DFT results

orthorhombic Pd2AgY3Si2Ge (Amm2, #38) by MS-B86bl (remark: doubtful: it includes the strain energy of another functional's geometry) → ΔE_mix vs. P-62m Y3Ag3Si2Ge and P-62m Y3Pd3Si2Ge 5.970 meV atom⁻¹